1. ZrWS2Se2 (P3m1), (0001) in-plane biaxial strain of +1.6%: rVV10 (remark: without LO-TO splitting) highest-frequency Γ mode without LO–TO splitting 358 cm-1
2. W3V2N5 (P-6m2): DFT-HSE06 calculated band gap Eg 0.0 eV
3. In5GaS8 (I-4), at 8 GPa: DFT-HSE06 N(E) within ~0.4 eV of EF 0.099 states/eV per atom
4. TlGaOs (I4mm): DFT-PBEsol (remark: without LO-TO splitting) highest-frequency Γ mode without LO–TO splitting 211 cm-1
5. Mg3Pd6Ag2Au (C2/m), +0.8% biaxial strain in the (001) plane: DFT-r2SCAN cell volume per atom 16 Å3/atom
6. Al5P3As2 (R3m), +2.4% biaxial strain in the (0001) plane: GFN1-xTB (tight binding) energy difference ΔE with respect to the unstrained lattice 10.62 meV atom⁻¹, avg. in-plane stress (+ = tension) 3.161 GPa
7. Cr4VTi (F-43m): RPA@r2SCAN E_form 0.0 eV/atom
8. Ni2CoFe (P4/mmm), (001) in-plane biaxial strain of +1%: MEAM (force field) cell volume per atom 11 Å3/atom
9. SrAlSnH (P3m1): DFT-PBEsol (remark: doubtful: two programs disagree under PBEsol) hole effective mass (harmonic mean over directions) 0.699 m0
10. BiSb3S4TeSe (Cm): r2SCAN+D3(BJ) E_form -0.3 eV/atom
11. MgInAlO4 (R3m), +3% uniaxial strain along [0001], other dimensions held: mBJ calculated smallest direct gap 4.608 eV
12. Ga5InP3As3 (P3m1): WC (remark: doubtful: it includes the strain energy of another functional's geometry) E_form -0.3 eV/atom